DFT results

PET-OMAD-S (machine-learned potential) run on NbPt2 (space group Immm), +4.5% shear strain between [100] and [001] finished: elastic strain energy = 7.319 meV per atom, τ_shear = 3.316 GPa